Simulation summary

A Ti-on-B substitution (Ti$_\text{B}$) in zinc blende boron nitride (in its lowest form at each charge) was studied in DD-r2SCAN (remark: not checked against measurements), where its elastic dipole P at charge +1, Fermi level at the valence band maximum, with P$_{ij}$ = P δ$_{ij}$ (positive for expansion of the host) equals 28.9 eV.
A Sn-on-Cd substitution (Sn$_\text{Cd}$) in CdTe (cadmium(II) telluride) (in its lowest form at each charge) was studied in DFT-HSE06 (remark: not checked against measurements), where its elastic dipole P at charge +1, Fermi level at the valence band maximum, with P$_{ij}$ = P δ$_{ij}$ (positive for expansion of the host) equals 4.1 eV.
Within DD-r2SCAN, a Ge-on-Zn substitution (Ge$_\text{Zn}$) in ZnSe (zinc monoselenide) (in its lowest form at each charge) (remark: not checked against measurements) is found to have an elastic dipole P at charge +2, Fermi level at the valence band maximum, with P$_{ij}$ = P δ$_{ij}$ (positive for expansion of the host) of 4.8 eV.
Within RPBE, W on Nb's site in Nb [Im-3m] (remark: the same calculation in PBEsol missed its lab check) is found to have an isotropic elastic dipole (positive for lattice expansion) of -2.6 eV.
Within RPBE, a substitutional Cr atom (Cr$_\text{Fe}$) in bcc elemental iron [Im$\bar{3}$m, no. 229] (remark: this method missed its lab check) is found to have an isotropic elastic dipole (positive for lattice expansion) of 3.6 eV.
A substitutional Sb atom (Sb$_\text{Ni}$) in Ni (nickel) was studied in RPBE (remark: this method missed its lab check), where its isotropic elastic dipole (positive for lattice expansion) equals 9.9 eV.
Within DFT-HSE06, a Hg-on-Zn substitution (Hg$_\text{Zn}$) in ZnO (zinc monoxide) (in its lowest form at each charge) (remark: not checked against measurements) is found to have a triply degenerate eigenvalue of the elastic dipole tensor (q = 0, > 0 for dilatation of the crystal) of 8.4 eV.
Hg on Ge's site in diamond-cubic Ge [Fd-3m] (in its lowest form at each charge) was studied in DD-r2SCAN, where its elastic dipole P at charge -2, Fermi level at the valence band maximum, with P$_{ij}$ = P δ$_{ij}$ (positive for expansion of the host) equals 5.6 eV.
Within DD-r2SCAN, Re on Si's site in zinc-blende SiGe [F-43m] (an ordered alloy, in its lowest form at each charge) (remark: not checked against measurements) is found to have an elastic dipole P at charge +1, Fermi level at the valence band maximum, with P$_{ij}$ = P δ$_{ij}$ (positive for expansion of the host) of 2.7 eV.
A vacancy–Se defect pair (V$_\text{In}$–Se$_\text{P}$) in InP (indium monophosphide) (in its lowest form at each charge) was studied in DD-r2SCAN, where its elastic dipole P at charge -2, Fermi level at the valence band maximum, with P$_{ij}$ = P δ$_{ij}$ (positive for expansion of the host) equals -6.6 eV.